Relaxed structures from a DFT study of atomic N adsorbed on Pt(111)

They can include metastable forms and reference structures, such as a clean host or a free molecule. Learned potentials proposed many of the starting structures, and made any amorphous part.

A slab (NPt76), relaxed in rev-vdW-DF2 with the first 38 atoms held:
77
Lattice="12.1874 0 0 -6.0937 10.5546 0 0 0 20" pbc="T T F"
Pt 0 0 6
Pt 4.811 0.555 6
Pt 9.622 1.111 6
Pt 2.245 1.667 6
Pt 7.056 2.222 6
Pt -0.321 2.777 6
Pt 4.49 3.333 6
Pt 9.301 3.889 6
Pt 1.924 4.444 6
Pt 6.735 5 6
Pt -0.641 5.555 6
Pt 4.169 6.111 6
Pt -3.207 6.666 6
Pt 1.604 7.222 6
Pt 6.414 7.777 6
Pt -0.962 8.333 6
Pt 3.849 8.888 6
Pt -3.528 9.444 6
Pt 1.283 9.999 6
Pt 3.207 0.37 8.283
Pt 8.018 0.926 8.283
Pt 0.641 1.481 8.283
Pt 5.452 2.037 8.283
Pt 10.263 2.592 8.283
Pt 2.886 3.148 8.283
Pt 7.697 3.703 8.283
Pt 0.321 4.259 8.283
Pt 5.132 4.814 8.283
Pt -2.245 5.37 8.283
Pt 2.566 5.925 8.283
Pt 7.377 6.481 8.283
Pt 0 7.036 8.283
Pt 4.811 7.592 8.283
Pt -2.566 8.147 8.283
Pt 2.245 8.703 8.283
Pt -5.132 9.258 8.283
Pt -0.321 9.814 8.283
Pt 4.49 10.369 8.283
Pt 6.417 0.736 10.535
Pt 3.843 1.844 10.531
Pt 1.283 2.959 10.536
Pt 6.102 3.509 10.532
Pt -1.283 4.066 10.536
Pt 3.53 4.632 10.533
Pt 8.342 5.173 10.537
Pt 0.968 5.742 10.538
Pt 5.775 6.29 10.536
Pt -1.604 6.848 10.533
Pt -4.17 7.96 10.534
Pt 0.647 8.514 10.535
Pt -1.929 9.627 10.538
Pt 1.582 0.178 10.575
Pt 11.222 1.283 10.567
Pt 8.674 2.383 10.577
Pt 3.221 7.424 10.573
Pt 5.448 9.076 10.569
Pt 2.898 10.18 10.568
Pt 4.805 0.562 12.835
Pt 2.276 1.682 12.838
Pt 7.026 2.234 12.843
Pt -0.293 2.833 12.812
Pt 4.496 3.328 12.821
Pt 9.3 3.923 12.843
Pt 1.938 4.448 12.831
Pt 6.741 4.984 12.836
Pt -0.648 5.569 12.83
Pt 4.179 6.076 12.837
Pt -3.194 6.668 12.834
Pt 1.587 7.202 12.839
Pt 6.456 7.724 12.815
Pt -0.962 8.321 12.828
Pt -3.495 9.429 12.842
Pt 1.228 9.993 12.812
Pt 0.12 0.012 12.944
Pt 9.552 1.208 12.945
Pt 3.807 8.776 12.95
N 4.492 10.373 13.8

A slab (NPt76), relaxed in rev-vdW-DF2 with the first 38 atoms held:
77
Lattice="12.1874 0 0 -6.0937 10.5546 0 0 0 20" pbc="T T F"
Pt 0 0 6
Pt 4.811 0.555 6
Pt 9.622 1.111 6
Pt 2.245 1.667 6
Pt 7.056 2.222 6
Pt -0.321 2.777 6
Pt 4.49 3.333 6
Pt 9.301 3.889 6
Pt 1.924 4.444 6
Pt 6.735 5 6
Pt -0.641 5.555 6
Pt 4.169 6.111 6
Pt -3.207 6.666 6
Pt 1.604 7.222 6
Pt 6.414 7.777 6
Pt -0.962 8.333 6
Pt 3.849 8.888 6
Pt -3.528 9.444 6
Pt 1.283 9.999 6
Pt 3.207 0.37 8.283
Pt 8.018 0.926 8.283
Pt 0.641 1.481 8.283
Pt 5.452 2.037 8.283
Pt 10.263 2.592 8.283
Pt 2.886 3.148 8.283
Pt 7.697 3.703 8.283
Pt 0.321 4.259 8.283
Pt 5.132 4.814 8.283
Pt -2.245 5.37 8.283
Pt 2.566 5.925 8.283
Pt 7.377 6.481 8.283
Pt 0 7.036 8.283
Pt 4.811 7.592 8.283
Pt -2.566 8.147 8.283
Pt 2.245 8.703 8.283
Pt -5.132 9.258 8.283
Pt -0.321 9.814 8.283
Pt 4.49 10.369 8.283
Pt 6.418 0.738 10.539
Pt 3.852 1.848 10.528
Pt 6.102 3.514 10.537
Pt 3.528 4.623 10.537
Pt 8.342 5.182 10.529
Pt 0.963 5.737 10.54
Pt 5.777 6.296 10.538
Pt -1.602 6.847 10.538
Pt 3.21 7.403 10.53
Pt -4.169 7.961 10.54
Pt 0.646 8.517 10.54
Pt -1.927 9.628 10.538
Pt 1.592 0.181 10.566
Pt 11.227 1.293 10.557
Pt 8.67 2.393 10.565
Pt 1.272 2.957 10.564
Pt -1.274 4.061 10.564
Pt 5.458 9.082 10.565
Pt 2.895 10.192 10.564
Pt 4.825 0.555 12.835
Pt 2.313 1.675 12.822
Pt 7.044 2.232 12.842
Pt 4.498 3.347 12.831
Pt 9.27 3.943 12.826
Pt 1.943 4.463 12.835
Pt 6.734 4.998 12.834
Pt -0.638 5.584 12.838
Pt 4.188 6.104 12.829
Pt -3.202 6.681 12.835
Pt 1.603 7.224 12.829
Pt 6.427 7.76 12.839
Pt -0.959 8.341 12.826
Pt 3.831 8.837 12.825
Pt -3.503 9.437 12.843
Pt 1.27 9.996 12.84
Pt 9.556 1.107 12.955
Pt -0.287 2.852 12.953
Pt -6.045 10.503 12.951
N 11.233 1.302 13.914
